Computed values

According to mBJ, Hg2In3GaSe8 (C2) has a mh* (harmonic average over directions) of 0.405 m₀.
According to DFT-PBE, NbWSi4(010) (Cmmm) (12.1 Å thick) has a WF of 4.30 eV.
At the DFT-PBEsol level, Sr2HfTiO6 (P4/mmm) shows an atomic volume of 12.7 Å³/atom.
According to DFT-PBE, W_{Ta} in ZrTaC2 (R-3m) (x_W = 12.5%) has a mean density of states in a window of roughly ±0.4 eV centred on EF of 0.280 states/eV per atom.